Simulation summary

Crystal & Symmetry & Functional & Remark & E_mix (ref. Cs₃TeO₄F and Cs₃SO₄F, both P4̄3m) [meV atom⁻¹] \\
\hline
Cs6TeSO8F2 & F-43m & HSE06 & doubtful: the cell and its end members may not have kept one structure & 6.644 \\